Computed values

crystal  space group  functional  remark  heat of formation [eV/atom]  experiment
triclinic F12 Hg1 Pt2 Zn1  P$\bar{1}$  PET-MAD-S 1.6 (machine-learned potential)  -  -1.78  -
orthorhombic Gd2 Pd1 Tb1  Pnma  PBE+U  -  -0.43  -
monoclinic As4 Ca1 Ni4 Sr1  C2/m  PBEsol  -  -0.71  -
trigonal ordered In$_{0.125}$Ga$_{0.875}$Se  P3m1  r2SCAN+D3(BJ)  doubtful: it includes the strain energy of another functional's geometry  -0.67  -
cubic Al1 Ni1  P2$_{1}$3  PBEsol  doubtful: it includes the strain energy of another functional's geometry  -0.64  Al1 Ni1 (CsCl type, Pm-3m): formation enthalpy = -28.3 kcal/mol (298 K)
rhombohedral ordered HgS$_{0.6}$Se$_{0.4}$  R3m  PBEsol+D3  -  -0.20  -
hexagonal Ge1 Ta2 V3  P6$_{3}$/mmc  PBE  -  -0.25  -
Al5Co2MnPtCu  Pm  PET-OMat-S (machine-learned potential)  -  -0.52  -
monoclinic Ni3 Pd1 Si4  Pm  PBE  -  -0.49  -
rhombohedral Al2 As2 Ga3 N3  R3m  PET-OMAD-S (machine-learned potential)  doubtful: it includes the strain energy of another functional's geometry  -0.19  -
NaCl-type ZnTe  -  AM05  -  -0.12  ZnTe (F-43m): formation enthalpy = -28.1 kcal/mol (298 K)
trigonal ordered Ti$_{1.5}$Zr$_{1.5}$C$_{2}$  P3m1  r²SCAN  -  -0.81  -